Simulation summary

We ran GFN1-xTB (tight binding) on In4NP2As (R3m) and found that its VRH shear modulus G is 15.88 GPa, its E_Hill is 43.82 GPa, its single-crystal elastic constant C11 is 91.22 GPa, its single-crystal elastic constant C12 is 46.77 GPa, its single-crystal elastic constant C13 is 42.40 GPa and its single-crystal elastic constant C33 is 102.3 GPa.
We ran r²SCAN+SOC on AlGa3N3P (P3m1) and found that its DOS near EF (about ±0.2 eV) is 0.043 states/eV per atom.
When Au2TiHf (P4mm) (biaxially strained by -0.75% in the (001) plane) is calculated with DFT-LDA, the DOS near EF (about ±0.2 eV) is 0.532 states/eV per atom, the average Fermi velocity is 4.363 10⁵ m/s, the E_strain is 1.171 meV/atom and the average in-plane stress (tensile positive) is -1.571 GPa.
We ran PBEsol+D3(BJ) on Al3InN4 (P3m1) (ε_[0001] = +2%, uniaxial) and found that its computed Eg (direct) is 1.186 eV.
When SnBe2SiAs4 (I-4) (biaxially strained by +1.6% in the (110) plane) is calculated with HSE06 hybrid DFT, the c-axis length is 11.13 Å, the mass density is 4.599 g cm⁻³, the average nearest-neighbor distance is 2.330 Å, the d_min(Si–first shell) is 2.388 Å, the longest center-to-vertex distance in the Si coordination polyhedron is 2.403 Å and the strain perpendicular to the (110) plane is -0.676 %.
We ran HSEsol on Pb4Se3Te (C2/m) and found that its highest Gamma-point phonon wavenumber of the calculated cell is 138.0 1/cm.
When Cd2OS (P3m1) (0.5 GPa) is calculated with optPBE-vdW, the cell volume per atom is 21.3 Å^3/atom.
We ran r2SCAN meta-GGA on BaAgZn2 (Fm-3m) (on the lattice of BaMgZn2) and found that its DOS near EF (about ±0.2 eV) is 0.896 states/eV per atom, its average Fermi velocity is 4.231 10⁵ m/s, its direction-averaged Drude plasma frequency is 4.473 eV and its product of resistivity and electron mean free path, averaged over directions is 11.33 10⁻¹⁶ Ω m².